First-principles data

| Crystal | Symmetry | Case | Theory | Remark | Calculated band gap [eV] |
|---|---|---|---|---|---|
| C₄H₁₀N₄S₂ | P-1 | at 4 GPa | HSE06+D3 | - | 4.45 |
| K₂HgF₆ | Fm-3m | - | PBEsol | - | 0.00 |
| Ti₂CoPtSi₂ | R3m | - | PBEsol+SOC | - | 0.00 |
| ordered Zr₀.₅Ti₀.₅GeO₄ | I-4 | +2.4% biaxial strain parallel to (001), zero out-of-plane strain | HSE06 | - | 4.02 |
| FeCo₂Ni | I-4m2 | +1.6% biaxial strain parallel to (001), zero out-of-plane strain | HSE06 | - | 0.00 |
| V4O9 | Pnma | +1.5% uniaxial strain along [010] | HSE06 | doubtful | 0.76 |
| TiMo5NiPt | Pmm2 | - | HSE06 | - | 0.00 |
| Na2ZnBr4 | Cmmm | - | HSE06 | - | 4.49 |